When MgBeCdSe3 in Cc is calculated with SCAN (remark: doubtful: it includes the strain energy of another functional's geometry), the E_mix (ref. Be2CdSe3 and Mg2CdSe3, both Cc) is 9.909 meV per atom.